First-principles data

| compound | symmetry | system | method | remark | result |
|---|---|---|---|---|---|
| perovskite SrTiO3 with 1 Na for Sr and 1 F for O in 4 formula units | - | lowest arrangement found, stress-free, space group Cm, pseudocubic axes a ≤ b ≤ c, single domain at 0 K and fixed strain | r2SCAN+rVV10 with PBEsol's Born charges and ε∞ | this method missed its lab check; functionals disagree over twofold along one direction; the cell is polar, so this may be a frozen ferroelectric's response; omits the quantum motion that keeps real SrTiO3 non-polar | average total (electronic + ionic) dielectric constant 108; ε$_{s}$ along a 77.0; static relative permittivity along the b axis 190; c-axis static κ 55.9 |
| dissociative electron attachment to gas-phase SbFBr$_{2}$ yielding SbBr$_{2}$⁻ + F | - | - | r2SCAN-D4//ωB97X-D3(BJ) | not checked against measurements; a ground state's spin is unsure | thermochemical threshold at 0 K 2.55 eV |
| the gas-phase ion-pair formation e⁻ + Si(NH3) → Si⁻ + NH3⁺ + e⁻ | - | - | CCSD(T)//ωB97X-D3(BJ) | not checked against measurements | thermochemical threshold at 0 K 9.65 eV |
| wurtzite Al0.67Sc0.33N with In on 8.33% of the cation sites | - | stress-free, one quasi-random Al28Sc16In4N48 cell, uniform polarization reversal through the layered hexagonal structure | DFT (PBEsol) | not checked against measurements | polarization reversal barrier 75.1 meV per formula unit; total energy change on polarization reversal with the dopant configuration frozen 3.7 meV per formula unit; spontaneous polarisation along c, taken as half the switched charge 109.5 μC/cm2 |
| wurtzite GaN | #186 | hydrogen-scandium pair (H$_\text{i}$–Sc$_\text{Ga}$), charge -1, Cs symmetry, local vibrational mode: the 4th highest of 4, mostly of atoms other than the defect's H, in a phonon gap | r2SCAN meta-GGA | its lab check passed, but had no case like this | vibrational frequency in the harmonic approximation 358 cm-1 |
| gas-phase ion-pair formation e⁻ + ZrPhCl3 → ZrCl3⁻ + Ph⁺ + e⁻ | - | - | B2GP-PLYP-D3(BJ)//ωB97X-D3(BJ) | not checked against measurements; a ground state's spin is unsure; spin-contaminated | thermochemical threshold at 0 K 10.46 eV |
| YNiGa | Pnma | r2SCAN structure, axes b < a < c | r2SCAN + Boltzmann transport with a constant mean free path | this method missed its lab check | Hall carrier density at 295 K from the absolute value of the average Hall coefficient 2.25 ×10²² cm⁻³; 295 K Hall mobility per nm of MFP 1.75 cm² V⁻¹ s⁻¹ |
| inward transport of hydrogen atoms at the (111)-oriented platinum surface | - | 7 H adatoms per cell (14.8 per nm²), the least tightly bound one going from its lowest-energy adsorbed state to its lowest-energy absorbed state up to 2.15 Å deep, the rest staying on the surface | rev-vdW-DF2 | not checked against measurements | overall energy barrier without zero-point correction 0.90 eV; shift in activation energy due to zero-point vibrations 0.01 eV; frequency factor at 300 °C 7.6e+12 s⁻¹ |
| H interstitial in an amorphous Ga-Zn mixed oxide (Ga:Zn = 1:2 by moles of metal) | - | +1 charge state, OH with O bonded to Ga (1.87 Å) and Zn×2 (2.08/2.20 Å), d(H···O) = 2.22 Å to the next O | r2SCAN meta-GGA | a learned potential made the glass; this method's wavenumbers just missed their lab check | O-H stretching vibration wavenumber without anharmonic correction 3604 cm-1; O–H bond length 0.974 angstrom; Bader charge on H 0.62 e |
| the gas-phase dissociative electron attachment e⁻ + SiCl(NCO) → SiCl⁻ + NCO | - | - | B2GP-PLYP-D3(BJ)//ωB97X-D3(BJ) | not checked against measurements | thermochemical threshold at 0 K 3.65 eV |
| substrate-free 1L 2H-MoTe$_{2}$ with one N adatom | - | - | HSE06 hybrid DFT | the same atoms are lower as another defect; not checked against measurements | binding energy of the free neutral atom to the sheet (positive if bound) 0.63 eV |
| polar o-ZrO$_{2}$ with 6.25% of the cations replaced by Lu and 1.56% of the O sites left vacant as compensation | - | zero external stress, single Zr$_{30}$Lu$_{2}$O$_{63}$ SQS cell, concerted ferroelectric switching via tetragonal geometry | r2SCAN+rVV10 | - | cell volume per cation at the saddle point 34.11 Å^3; calculated band gap (at the transition state) 4.12 eV |